Computed values

Formula  Space group  System  Functional  Remark  Result
orthorhombic ferrous disulfide  -  -  HSE06  -  calculated largest eigenvalue gap in the neighborhood of the Fermi level 2.298 eV; calculated E_LUMO − E_HOMO 2.298 eV
TlAt  Fm-3m  -  TM  -  calculated largest eigenvalue gap in the neighborhood of the Fermi level 1.671 eV; calculated E_LUMO − E_HOMO 1.671 eV
AgZnInSe3  Cm  Cd substituting for In, 1 in 6  HSE06  -  calculated largest eigenvalue gap in the neighborhood of the Fermi level 0.911 eV; calculated E_LUMO − E_HOMO 0.000 eV
monoclinic CuAs7PS7Br  P21/c  Te(Br), 1 in 4  r²SCAN+D4  -  calculated largest eigenvalue gap in the neighborhood of the Fermi level 1.476 eV; calculated E_LUMO − E_HOMO 0.000 eV
monoclinic Al3Ga3P4As2  Cm  -  HSE06  -  calculated largest eigenvalue gap in the neighborhood of the Fermi level 2.143 eV; calculated E_LUMO − E_HOMO 2.143 eV
LiAg3Br4  I-42m  neutral Ag vacancy (site 2 of 2), 32-atom cell  HSE06  -  calculated largest eigenvalue gap in the neighborhood of the Fermi level 3.221 eV; calculated E_LUMO − E_HOMO 0.000 eV
scheelite-type hafnium germanate  -  vanadium on the Ge site, 1 in 4  HISS  doubtful  calculated largest eigenvalue gap in the neighborhood of the Fermi level 4.200 eV
tetragonal HgLi2Br4  P-42m  In(Hg), 1 in 4  HSE06  -  calculated largest eigenvalue gap in the neighborhood of the Fermi level 2.303 eV; calculated E_LUMO − E_HOMO 0.602 eV; total spin magnetic moment of the cell 0.999 μB; maximum spin magnetic moment on a single atom 0.351 μB